formula & symmetry & method & result \\
\hline
Ag3F5 & C2/m & r²SCAN & compression modulus 65 GPa \\
CaHfPd₆ & P4/mmm, #123 & r²SCAN & enthalpy of formation -0.73 eV/atom \\
Ca2PdSi3 & Fmmm & r²SCAN & wavelength at the reflectance minimum 420 nm; reflectance R(λ_dip) 37 % \\
Zr3CoAl3Ge2 & P-62m & r²SCAN & CIE 1976 lightness 76; redness (a*) 3; b* 0.00; C* value in CIELAB color space 3 \\
Mg₁₄NiVO₁₆ & Pmmm, #47 & HSE06 & maximum absolute local magnetic moment on V (atomic-sphere integration) 2.20 Bohr magnetons; maximum absolute local magnetic moment on Ni (atomic-sphere integration) 1.69 Bohr magnetons \\
YMg6Zr & P-6m2 & r²SCAN & plasma frequency ωp 2.85 eV; rms electron group velocity at EF 3.43 ×10⁵ m/s; product of resistivity and mean free path 23.7 ×10⁻¹⁶ Ω m²; ħω_p,min 2.59 eV; largest principal plasma frequency 2.97 eV; product of bulk resistivity and mean free path (ρ0λ) along the optimal axis 23.1 ×10⁻¹⁶ Ω m² \\
C18H34B2FeN2 & P-1 & r²SCAN+rVV10 & mean Bader atomic volume of nitrogen 8.1 Å^3; mean Bader atomic volume of hydrogen 7.0 Å^3; mean Bader atomic volume of iron 10.1 Å^3; mean Bader atomic volume of boron 2.7 Å^3; mean Bader atomic volume of carbon 9.8 Å^3 \\
BaAgSn & P6₃/mmc, #194 & r²SCAN & plasma frequency ωp 3.56 eV; rms electron group velocity at EF 3.80 ×10⁵ m/s; product of resistivity and mean free path 19.2 ×10⁻¹⁶ Ω m²; ħω_p,min 1.56 eV; largest principal plasma frequency 4.22 eV; product of bulk resistivity and mean free path (ρ0λ) along the optimal axis 14.2 ×10⁻¹⁶ Ω m² \\